Calculated properties

rutile TaO2 in P42/mnm, no. 136 by r2SCAN meta-GGA => CIE L* 67, CIELAB a* (+ red, − green) 0.00, yellowness (b*) 0.00, colour coordinate C* (CIELAB) 1